Computed values

[r²SCAN+rVV10] α-platinum dibismuthide: mean Bader basin volume (Pt) = 24.1 Å³, mean Bader basin volume (Bi) = 26.8 Å³
[DFT (r2SCAN)] U3NiRu2Al3 in P-62m: mean Bader basin volume (U) = 20.5 Å³, mean Bader basin volume (Ni) = 23.4 Å³, mean Bader basin volume (Ru) = 23.0 Å³, mean Bader basin volume (Al) = 10.8 Å³
[DFT (r2SCAN)] MnFe4Ru in F-43m: mean Bader basin volume (Mn) = 11.8 Å³, mean Bader basin volume (Fe) = 11.6 Å³, mean Bader basin volume (Ru) = 18.0 Å³
[r²SCAN+rVV10] C₁₄H₁₀CdN₂O₅ in P2/c: mean Bader basin volume (N) = 14.0 Å³, mean Bader basin volume (H) = 5.2 Å³, mean Bader basin volume (Cd) = 14.9 Å³, mean Bader basin volume (C) = 9.7 Å³, mean Bader basin volume (O) = 16.5 Å³
[DFT (r2SCAN)] Sc2NiCu3 in R-3m: mean Bader basin volume (Sc) = 11.3 Å³, mean Bader basin volume (Ni) = 16.4 Å³, mean Bader basin volume (Cu) = 15.8 Å³
[DFT (r2SCAN)] Pd₃Ag₃Au₂ in Immm: mean Bader basin volume (Pd) = 16.3 Å³, mean Bader basin volume (Ag) = 15.5 Å³, mean Bader basin volume (Au) = 17.8 Å³
[DFT (r2SCAN)] Zr4Sb3 in I-43d: mean Bader basin volume (Zr) = 17.2 Å³, mean Bader basin volume (Sb) = 30.9 Å³
[r²SCAN+rVV10] RbKTl₂I₄ in P2/m: mean Bader basin volume (Rb) = 29.6 Å³, mean Bader basin volume (K) = 23.4 Å³, mean Bader basin volume (Tl) = 34.5 Å³, mean Bader basin volume (I) = 57.4 Å³
[DFT (r2SCAN)] Tb₂Pd₂In in P4/mbm: mean Bader basin volume (Tb) = 17.2 Å³, mean Bader basin volume (Pd) = 24.1 Å³, mean Bader basin volume (In) = 27.2 Å³
[r²SCAN+U] CaFe₂(PO₄)₂(OH) in Pbam: mean Bader basin volume (Ca) = 12.4 Å³, mean Bader basin volume (Fe) = 8.5 Å³, mean Bader basin volume (H) = 1.5 Å³, mean Bader basin volume (P) = 2.8 Å³, mean Bader basin volume (O) = 14.4 Å³
[r²SCAN+U] AgCuGaF₆ in C2/c: mean Bader basin volume (Ag) = 20.3 Å³, mean Bader basin volume (Cu) = 9.0 Å³, mean Bader basin volume (Ga) = 6.5 Å³, mean Bader basin volume (F) = 14.2 Å³
[DFT (r2SCAN)] Ni₅Ir₃ in P4/mmm: mean Bader basin volume (Ni) = 10.8 Å³, mean Bader basin volume (Ir) = 14.3 Å³